Task: estimate the PBEsol on HSE06 geometries result for Au on Ti's site in tetragonal SrTiO3 [I4/mcm] (charge -2, spin 1/2, about C1 symmetry, nucleus: Ti with 6 O at 1.81 to 2.03 Å, 3.92 Å from the atom with the most spin) (remark: hardly checked against measurements for such a metal; this charge is never the stable one; some of the distortion may be the host's own).
Answer: A_iso(⁴⁷Ti) -7.98 MHz and ⁴⁷Ti anisotropic hyperfine coupling b (A∥ = a + 2b) -1.40 MHz

Q: What does r2SCAN on r2SCAN+rVV10 geometries give for a C atom (bonded to H and 3 F) of intact adsorbed CHF3 on fluorinated monoclinic HfO2(001), with 7.6 bridging F per nm² (coverage 0.95 per nm²) (remark: one of several forms of this termination; the surface is metastable, as it has a lower form; less sure, as electrons probably drifted into a level that the hole pulls down)?
A: The C Bader charge (core-hole state, incl. hole charge) is 0.87 e and the change in adsorbate Bader electron population from the ground state to the core-hole state (overestimates electron transfer) is 0.13.

Q: What does r2SCAN+rVV10//rev-vdW-DF2 give for dmap adsorbed on Ni/Si-terminated NiSi(111) precovered with 13.0 Si per nm² (1.54 nm² cell, dmap: 1-dimethylamino-2-propoxide) (remark: the same calculation in rev-vdW-DF2 missed its lab check on clean surfaces; the search may have missed a lower arrangement of the layer; the clean surface's cell may differ in width)?
A: The change in adsorption energy relative to the clean surface (positive = weaker binding) is 0.48 eV.

Q: What does LDA on r2SCAN+rVV10 geometries give for the Ir(111)/Pca2_1-Hf0.5Zr0.5O2(111)/Ir(111) junction in short circuit (6 cation planes thick, ordered alloy, fcc Ir strained to fit the film, abrupt single-domain model, polarization counted from cubic fluorite, with 1 O added for each outermost cation at its top interface, polarized toward the top interface) (remark: the same calculation in HSE06 missed its lab check)?
A: The Schottky barrier for electrons ΦBn (P away from the contact) is 1.85 eV, the electron injection barrier at the electrode to which the polarization points is 2.68 eV, the φBp at the interface where P points from the electrode into the film is 2.12 eV and the φBp at the interface where P points from the film into the electrode is 1.29 eV.

Task: estimate the harmonic transition-state theory on r2SCAN+rVV10//rev-vdW-DF2 result for the reaction Ni(CH2CHCH2)(Cp)* → Ni(CH2CHCH)(Cp)* + H* on Al/Ni-terminated NiAl(110) precovered with 12.8 Al per nm² (0.94 nm² cell) (remark: the same calculation in rev-vdW-DF2 missed its lab check on clean surfaces' barriers; the surface itself rearranges; may be too fast, as any rise to the separated fragments isn't counted).
Answer: log10 of the forward rate constant in s⁻¹ at 200 °C 4.1, log10 of the forward rate constant in s⁻¹ at 300 °C 5.6, log10 of the forward rate constant in s⁻¹ at 400 °C 6.7 and log10 of the fraction of gas-phase collisions with the surface that lead to reaction at 300 °C 0.0

Q: What does r²SCAN give for an In atom (neighbours O at 2.04, 2.11, 2.23 and 2.25 Å; H at 1.89 Å; nearest metal In at 3.08 Å; 1.89 Å from the defect) at interstitial H (charge -1; as H on metal; nearest metals In at 1.9 Å, In at 2.0 Å, In at 2.9 Å, Zn at 3.1 Å and Zn at 3.4 Å) in amorphous In-Zn oxide (In:Zn = 5:1) (remark: not checked against measurements; a learned potential made the glass; usually not the lowest form at this charge; without the cell's charged background, about 0.2 eV higher per unit of positive charge; with the core hole its sign may differ)?
A: The initial-state In 1s core-level binding energy shift relative to the In average in the defect-free film is 0.33 eV and the In 1s binding energy shift in the initial-state approximation, relative to the same atom without the defect is -0.14 eV.

Task: estimate the PBE0-D3(BJ) on r2SCAN+rVV10 geometries result for the reaction Sn-O + HCl → Sn-Cl + H-O of one molecule with one Sn-O bond in amorphous-phase SnO2 (at one 1.97 Å bond picked for a low product, with the attacked Sn bonded to 5 O, and the leaving O to 2 Sn at an angle of 142° to the bond) (remark: the same calculation in r2SCAN+rVV10 missed its lab check on reaction energies; a learned potential made the glass; other bonds change too; the search is unsure in glasses with a metal; the molecule falls apart with no barrier; the attacked bond doesn't fully break).
Answer: reaction energy relative to the gas-phase molecule and the pristine glass (negative = exothermic) -0.72 eV

Task: estimate the ωB97X-D3(BJ) result for the protolysis reaction YCl3(g) + CH3CH(CH3)OH(g) → Y(CH3CH(CH3)O)Cl2(g) + HCl(g).
Answer: ΔSr(T = 298 K, P = 1 bar) -10.5 J/(mol K) and zero-point energy difference (products minus reactants) -11.8 kJ mol⁻¹

Task: estimate the r2SCAN on r2SCAN+rVV10 geometries result for a C atom (in C5O5W; bonded to O and W, and to 3 Ru of the surface) of the adsorbed product of the step W(CO)6 → W(CO)5* + CO* on bare Ru(0001) (coverage 0.99 per nm²) (remark: the product may have lower forms).
Answer: ground-state Bader charge of C 0.45 e, C Bader charge (core-hole state, incl. hole charge) -0.23 e and change in adsorbate Bader electron population from the ground state to the core-hole state (overestimates electron transfer) 1.09

Task: estimate the BEEF-vdW on rescaled rev-vdW-DF2 geometries result for H in place of one Zr atom 4.6 Å below the Si-terminated ZrSi2(021) surface (axes c < a < b, H sits at the side of the vacancy, whose formation is included) (remark: the same calculation in rev-vdW-DF2 missed its lab check on pure metals).
Answer: E_f(H_Zr) with μ_H = ½ E(H2, g) and μ_Zr from bulk Zr 4.65 eV

Q: What does optB88-vdW//rev-vdW-DF2 give for CF3CHO(ads) on N-precovered Ir(111) with an N areal density of 3.9 × 10^14 cm⁻² (1.03 nm² cell) (remark: the same calculation in rev-vdW-DF2 missed its lab check on clean surfaces)?
A: The adsorption energy (negative values indicate binding) is -0.80 eV and the change in adsorption energy relative to the clean surface (positive = weaker binding) is 0.35 eV.

Q: What does rev-vdW-DF2//r2SCAN+rVV10 give for the reaction Hf(hfac)2* + F* + Hhfac(g) → Hf(hfac)3* + HF(g) at a top Hf atom (originally bonded to 6 F) on HfF4(-111) surface (1.78 nm² cell) (remark: not checked against measurements; a state may be metastable)?
A: The ΔE of ligand uptake is 0.64 eV.

Q: What does r²SCAN give for a Zn atom (bonded to 4 O; to 5 O without the defect; 2.47 Å from the defect) at interstitial H (charge -1; as a hydroxyl; nearest metals Zn at 2.3 Å, Zn at 2.3 Å, Zn at 2.5 Å, Zn at 2.5 Å and In at 2.6 Å) in amorphous In-Zn mixed oxide with a molar In-to-Zn ratio of 1:5 (remark: such values missed their lab check; a learned potential made the glass; it may ionize in a larger cell; metals trap two of the electrons, and in HSE06 such forms are almost never as stable as charge +1)?
A: The ⁶⁷Zn NQCC (C_Q) is -24.6 MHz and the EFG asymmetry parameter η is 0.72.

Q: What does HSE06 on r2SCAN geometries give for an O atom (bonded to 2 In and 1 Ga; 3.47 Å from the defect) at an O vacancy (charge 0; the missing O was bonded to 2 Ga; nearest metals Ga at 1.6 Å, Ga at 1.7 Å, Ga at 2.6 Å, In at 3.3 Å and In at 3.5 Å) in amorphous In-Ga mixed oxide with a molar In-to-Ga ratio of 1:2 (remark: such values missed their lab check; a learned potential made the glass)?
A: The NQCC C_Q for ¹⁷O is 6.00 MHz.

Task: estimate the LC-ωPBE-D3(BJ)/SMD//B3LYP-D4 result for aqueous-phase scission of the indium–arsenic bond in In(OH)2(H2O)-AsH2 (a molecular model for InAs) by the OH⁻ ion (no further explicit waters, etchant at 1 mol/L, hydrolysis) (remark: this method missed its lab check; the metal has fewer neighbors than in many solids, so may react far more easily than its film; the metal may hold too few waters; with so few waters the barrier may be far off; ωB97M-V's barriers on metals are below measured ones).
Answer: activation free energy at 25 °C (largest rise from the reactants or any earlier minimum) 103.4 kJ mol⁻¹ and per-bond log10 TST rate (rate in s⁻¹) for 1 M etchant at T = 25 °C -5.3

Q: What does r2SCAN+rVV10 give for the reaction Zn(C2H5)2(g) → ZnC2H5* + C2H5* (dissociative adsorption; ZnC2H5 goes to the As atom and C2H5 to the Ga atom) at two bonded surface atoms (bare Ga and bare As) on bare A face of GaAs(111) reconstructed with 2×2 periodicity (1.66 nm² cell) (remark: not checked against measurements)?
A: The E_ads of the unreacted molecule (negative = bound) is -0.64 eV and the E_rxn (product vs. separated reactants) is -2.00 eV.

Q: What does r2SCAN+rVV10 give for a C atom (bonded to 3 H and C; one of 4 alike) of intact adsorbed SiH2(NEt2)2 on hydroxyl-covered monoclinic ZrO2(-111) with a bridging OH density of 4.5 × 10¹⁴ cm⁻² (coverage 0.75 per nm²) (remark: a bond of the surface opens)?
A: The bonded C–H distance is 1.09 Å, the r(C-C) is 1.52 Å and the height above the topmost non-hydrogen atom of the adsorbate-free surface is 3.0 Å.

Task: estimate the DD-PBE0 on HSE06 geometries result for the complex formed by Al-site Ca and interstitial H in α-alumina [R-3c, rhombohedral] (charge +1, spin 1/2, about C1 symmetry, nucleus: Al with 6 O at 1.79 to 2.03 Å, 2.01 Å from the atom with the most spin) (remark: the isotropic part lacks core polarization).
Answer: isotropic ²⁷Al HFCC -14.2 MHz and axial part b of the aluminum-27 hyperfine interaction (A∥ = A_iso + 2b) 0.58 MHz

Task: estimate the r2SCAN+rVV10 result for a short-circuited MoN(0001)/Al0.86B0.14N(0001)/MoN(0001) capacitor with a wurtzite film and Mo-terminated electrodes (8 cation planes thick, ordered alloy with zigzag chains of the rarer cation, NiAs-type MoN strained to fit the film, single domain) (remark: not checked against measurements; the electrode is strained by up to 6.4%; an interface reacted).
Answer: normal component of the electric field within the film (negative if directed against the polarisation) 1.1 MV/cm

Task: estimate the r2SCAN+rVV10 result for the reaction Si-N + HCl → Si-Cl + H-N of one molecule with one Si-N bond in silicon-rich a-SiN:H ([H] = 13 at.%, cell composition Si52N56H16) (at one 1.75 Å bond picked as typical, with the attacked Si bonded to 1 H and 3 N, and the leaving N to 3 Si at angles of 108° and 133° to the bond) (remark: the glass is a bond-switching model).
Answer: zero-point energy correction to the pre-reaction complex energy (relative to the free gas and the empty glass) 0.08 eV and ΔZPE of reaction (vs. free molecule + bare glass) 0.16 eV

Task: estimate the HSE result for C on O's site next to C on O's site in HfZrO4 [Pc] (polar orthorhombic phase, Hf and Zr in alternate (001) planes, charge -1, spin 1/2, on the O site with 2 Hf and 2 Zr at a mean 2.19 Å and the O site with 2 Hf and 2 Zr at a mean 2.19 Å, about C1 symmetry, nucleus: C with 1 C at 1.46 Å, 2 Zr at 2.16 to 2.17 Å and 2 Hf at 2.33 to 2.48 Å, part of the defect, 1.46 Å from the atom with the most spin) (remark: this charge is never the stable one).
Answer: isotropic HFCC for ¹³C -2.14 MHz, axial component b of the carbon-13 hyperfine tensor (A∥ = a + 2b) 17.3 MHz, atomic spin population (Voronoi partitioning) 0.206 electrons, s contribution to the site's PAW-sphere spin magnetisation 0.003 electrons and p-projected spin magnetization within the atom's PAW sphere 0.086 electrons

Task: estimate the r2SCAN ΔSCF on r2SCAN+rVV10 geometries result for an F atom (bonded to Ge of the surface; F-surface Ge 1.80 Å) of reacted XeF2 (split into Xe (with no bond to the surface) and 2 × F (on Ge)) on H/Ge(100)-(2×1) (1 ML, one H per dimer atom) (coverage 0.78 per nm²) (remark: not checked against measurements; other products may be lower).
Answer: chemical shift ΔEb of the fluorine 1s binding energy relative to fluorine bonded to xenon in XeF2 vapour -2.75 eV, F 1s CLS in the initial-state approximation, relative to F bonded to Xe in isolated XeF2 molecules -0.86 eV and electronic relaxation part of the fluorine 1s XPS shift, referenced to F attached to Xe in XeF2 vapour -1.89 eV

Task: estimate the HSE result for the complex formed by N-site S and interstitial H in c-boron nitride (charge +1, spin 1/2, about Cs symmetry, nucleus: N with 4 B at 1.52 to 1.58 Å, 3.92 Å from the atom with the most spin) (remark: this charge is never the stable one).
Answer: smallest-magnitude principal value of the ¹⁴N hyperfine tensor 7.58 MHz, intermediate-magnitude principal value of the ¹⁴N hyperfine tensor 7.59 MHz, largest-magnitude principal value of the ¹⁴N hyperfine tensor 9.63 MHz and core-polarization correction to the ¹⁴N Fermi-contact hyperfine coupling -0.46 MHz

Task: estimate the r²SCAN result for tetragonal (P42/nmc) Hf0.5Zr0.5O2 with La on 6.25% of the cation sites and W on 3.12% of the cation sites (stress-free, one quasi-random Zr15Hf14La2WO64 cell) (remark: not checked against measurements).
Answer: theoretical E_gap (counting any defect levels) 3.28 eV